Calculated properties

GaAlInAs2Sb (space group Cm) was studied in r2SCAN+SOC, where its ΔEf equals -0.3 eV atom⁻¹. Within DFT (PBEsol), NaGeNO (space group Pmmn) is found to have a ΔEf of -0.9 eV atom⁻¹. Within r2SCAN meta-GGA, TaSi2C3 (space group P3m1) is found to have a ΔEf of -0.1 eV atom⁻¹. Sr2K2AsP (space group P-4m2) was studied in r2SCAN+D3(BJ), where its ΔEf equals -0.9 eV atom⁻¹. Within r2SCAN meta-GGA, CuAgF6 (space group R-3) is found to have a ΔEf of -1.4 eV atom⁻¹. Within DFT (PBEsol), Ga3RhBa (space group I4mm) is found to have a ΔEf of -0.5 eV atom⁻¹. SrGe2Br3Cl3 (space group Cm) was studied in rVV10 (remark: doubtful: the cells may differ in a second way, such as a distortion that only some of them made, so their differences needn't come from the stated change), where its ΔEf equals -1.5 eV atom⁻¹. Within DFT-LDA, HgIn2SeTe3 (space group P1) (remark: doubtful: it includes the strain energy of another functional's geometry) is found to have a ΔEf of -0.3 eV atom⁻¹. Within MACE-MPA-0 (machine-learned potential), Cu2SbTe (space group Amm2) is found to have a ΔEf of 0.0 eV atom⁻¹. Sr2H2BrI (space group P4mm) was studied in PET-MAD-S 1.6+D3(BJ) (machine-learned potential), where its ΔEf equals -1.6 eV atom⁻¹. Within DFT-LDA, Li2KSeCl (space group I4mm) is found to have a ΔEf of -1.5 eV atom⁻¹. AlCu4Mo (space group Cmmm) was studied in DFT (PBEsol), where its ΔEf equals 0.0 eV atom⁻¹. NbTaCSe2 (space group C2/m) was studied in DFT-LDA (remark: doubtful: it includes the strain energy of another functional's geometry), where its ΔEf equals -0.8 eV atom⁻¹. PtRhMo2 (space group Pmmm) was studied in HSE06 hybrid DFT (remark: doubtful: it includes the strain energy of another functional's geometry), where its ΔEf equals -0.3 eV atom⁻¹. Hf2AlN (space group R-3m) was studied in r2SCAN meta-GGA, where its ΔEf equals -1.1 eV atom⁻¹. RuHfN (space group P4/nmm) was studied in DFT (PBEsol), where its ΔEf equals -1.1 eV atom⁻¹. WYbF6 (space group Fm-3m) was studied in OFR2, where its ΔEf equals -2.9 eV atom⁻¹. Within PET-OMAD-S (machine-learned potential), GaInSbAs (space group P4/nmm) is found to have a ΔEf of 0.0 eV atom⁻¹. Within DFT (PBEsol), InAg4Au (space group P3m1) is found to have a ΔEf of 0.0 eV atom⁻¹. Within r2SCAN meta-GGA, NbWRuC3 (space group Amm2) is found to have a ΔEf of 0.0 eV atom⁻¹. Re2NbTa3 (space group P4/mmm) was studied in SevenNet-0 (machine-learned potential), where its ΔEf equals -0.3 eV atom⁻¹. Within r2SCAN meta-GGA, Mo2WS5Te (space group P3m1) (remark: doubtful: it includes the strain energy of another functional's geometry) is found to have a ΔEf of -0.8 eV atom⁻¹. Within HSE06 hybrid DFT, GaCu2LaGe (space group I4mm) is found to have a ΔEf of -0.6 eV atom⁻¹. PtIrW2 (space group P4/mmm) was studied in DFT (PBEsol), where its ΔEf equals -0.3 eV atom⁻¹.